Simulation summary

Within r2SCAN, TiTaB (Cmcm) is found to have a Ta quadrupolar coupling constant CQ (absolute value) of 532 MHz, a highest-frequency Ta NQR line of 105 MHz, a principal component of the electric field gradient at the boron site of -0.28 ×10²¹ V/m², a (Vxx − Vyy)/Vzz at the B site of 0.83, a B quadrupolar coupling constant CQ (absolute value) of 0.277 MHz and a highest-frequency B NQR line of 0.154 MHz.

Within r2SCAN+rVV10, IrBa3Cl2 (C2/m) is found to have an Im ε_inter at ħω = 3 eV of 8.0 and an Im ε_inter at ħω = 5 eV of 4.4.

Au2AgY (Fm-3m) was studied in r2SCAN, where its average Bader charge of Y equals 1.84 e, its average Bader charge of Ag equals -0.05 e and its average Bader charge of Au equals -0.89 e.

Within r2SCAN, Rb2HfSi3O9 (P63/m) is found to have a calculated VBM–CBM gap of 5.61 eV.

Within r2SCAN+rVV10, NaAg5Br6 (C2/m) is found to have a nearest-neighbour Ag–Br distance of 2.84 Å and a nearest-neighbour Na–Br distance of 2.91 Å.

Within r2SCAN, Zn6FeMn (P4/mmm) is found to have a nearest-neighbour Fe–Zn distance of 2.63 Å, a distance between nearest zinc atoms of 2.64 Å and a nearest-neighbour Mn–Zn distance of 2.68 Å.

Within r2SCAN, Ti2V (Cmmm) is found to have a Ti 3d PDOS per atom integrated over occupied states of 3.0, a normalized first moment of the occupied Ti 3d projected density of states about EF of -1.22 eV, a V 3d PDOS per atom integrated over occupied states of 3.9 and a normalized first moment of the occupied V 3d projected density of states about EF of -1.41 eV.

Within r2SCAN+rVV10, Bi2Te2S (P21/m) is found to have an elastic modulus c11 of 83.0 GPa, an elastic modulus c12 of 18.1 GPa, an elastic modulus c13 of 27.6 GPa, an elastic modulus c22 of 44.2 GPa, an elastic modulus c23 of 25.1 GPa and an elastic modulus c33 of 57.0 GPa.